DFT results

Formula, Case, Functional, Remark, "O 1s binding energy shift without final-state effects, relative to the O average in the defect-free film [eV]", Initial-state ΔBE(O 1s) vs. the same atom without the defect [eV]
reduced-density amorphous InGaZnO4 (ρ = 5.53 g cm⁻³), "O atom (bonded to 3 In; 3.50 Å from the defect) at interstitial H (charge -1; as a hydroxyl; nearest metals Zn at 2.4 Å, Ga at 2.5 Å, In at 2.5 Å, In at 2.8 Å and Ga at 3.2 Å)", r2SCAN, "not checked against measurements; a learned potential made the glass; metals trap two of the electrons, and in HSE06 such forms are almost never as stable as charge +1; includes a lasting rearrangement of the glass; without the cell's charged background, about 0.2 eV higher per unit of positive charge; with the core hole its sign may differ", -0.44, -0.04